DFT results

r2SCAN meta-GGA gives the recoil ejection of AlF from the surface of fluorinated α-Al2O3(0001), with 15.3 bridging F per nm² (kick along the outward normal to the group AlF as a whole with ligands that it shared with its neighbours, which has 3 Al-O, 2 Al-F and 1 F-Al bonds to the surface and whose Al lies 0.84 Å below the highest atom, 1.37 nm² cell at 0 K) (remark: not checked against measurements) a frozen-geometry removal energy E_rem of neutral AlF of 13.89 eV.
rev-vdW-DF2 predicts that the elementary step SiH2OCH(CH2N(CH3)2)(CH3)* → SiHOCH(CH2N(CH3)2)(CH3)* + H* on NiSi(111) with mixed Ni/Si termination (remark: this method missed its lab check; the barrier may be too low, as DFT didn't follow the whole path) has a forward barrier E_a,fwd, referenced to the adsorbed reactant of 0.30 eV.